Calculated properties

With rev-vdW-DF2//r2SCAN+rVV10, we obtain for RuO4 adsorbed on a full inhibitor layer of butanoic acid (bound by nPrCOOH → C4H7O2* + ½ H2; 6.1 per nm²), less one molecule per cell, on Cu (111), bare (1.48 nm² cell) (remark: not checked against measurements; it binds more strongly between the inhibitors; the adsorbed precursor is ionized, so this holds only at about one per cell) an adsorption energy of the intact molecule, negative when bound of -0.63 eV.
With r2SCAN-D4//ωB97X-D3(BJ), we obtain for the dissociative attachment process e + RhF<sub>2</sub>Cl → F + RhFCl⁻ in the gas phase (remark: not checked against measurements) a reaction threshold energy from thermochemistry at 0 K of 0.51 eV.